Calculated properties

4H-carborundum in P6<sub>3</sub>mc, No. 186, C<sub>Si</sub>–V<sub>Si</sub> center, 4H polytype, charge -1, spin 3/2, on the hexagonal site of Si and the quasi-cubic site of Si, about Cs symmetry, nucleus: C with 1 C at 1.57 Å and 2 Si at 1.88 to 1.89 Å, with the most spin; PBEsol on HSE06 geometries; isotropic ¹³C hyperfine coupling constant 30.6 MHz; dipolar part of the ¹³C hyperfine interaction, (A∥ − A<sub>iso</sub>)/2 19.3 MHz; atomic spin population (Voronoi partitioning) 0.646 electrons